compound; symmetry; functional; mixing energy relative to NiSe6Br2 and NiSe6I2 in the P-1 structure [meV/atom]
NiSe6IBr; P1; LDA; 1.989